Computed values

| Crystal | System | Theory | Remark | Segregation energy from the ninth atomic layer to the second atomic layer (negative if favourable) [eV] | Segregation energy from the ninth atomic layer to the third atomic layer (between the dimer rows) (negative if favourable) [eV] | Segregation energy from the ninth atomic layer to the fourth atomic layer (between the dimer rows) (negative if favourable) [eV] | Segregation energy from the ninth atomic layer to the fourth atomic layer (under a dimer row) (negative if favourable) [eV] | Segregation energy from the ninth atomic layer to the sixth atomic layer (negative if favourable) [eV] |
|---|---|---|---|---|---|---|---|---|
| clean Ge(001)-(2×1) under −3.0% biaxial strain | neutral Bi atom on Ge's site, surface supercell of 1.20 nm² | rev-vdW-DF2//r2SCAN+rVV10 | r2SCAN+rVV10 missed its lab check | -1.15 | -0.39 | -0.34 | -0.29 | -0.15 |